Simulation summary

Calculations on a Zn atom (bonded to 4 O at 1.92 to 2.01 Å) in underdense amorphous InGaZnO4 of density 5.24 g/cm³ (defect-free, quenched sample 3) with r²SCAN (remark: such values missed their lab check; a learned potential made the glass) yield a ⁶⁷Zn quadrupolar coupling constant C_Q of 38.2 MHz and a η (EFG) of 0.42.